{"compound": "PbNb2O6", "space_group": "R3m, No. 160", "method": "DFT-PBEsol", "volume [Å³/atom]": 14}
{"compound": "RbY3Hf2O9", "space_group": "P2_1, No. 4", "method": "r2SCAN+rVV10", "volume [Å³/atom]": 14}
{"compound": "Na2Sr2(O2)3", "space_group": "C2/m, No. 12", "method": "HSEsol", "volume [Å³/atom]": 13}
{"compound": "Ag2MgGeO4", "space_group": "I-4", "method": "DFT-r2SCAN", "volume [Å³/atom]": 14}